Compound	Symmetry	Case	Functional	Remark	Result
BaZrTe3	No. 62	-	PET-OMAD-S (machine-learned potential)	without LO-TO splitting	highest zone-center phonon frequency 208 cm-1
LiNbO2	No. 194	-3.6% uniaxial strain along [0001]	DFT-PBEsol	-	mean electron effective mass 1.46 m_e
CrFeGa2	No. 123	+0.8% uniaxial strain along [110]	DFT-PBE	-	net magnetic moment 0.0 μB/atom
Ti4Mo2CN	No. 164	-	rSCAN	-	density of states within about 0.2 eV of the Fermi level 0.834 states/eV per atom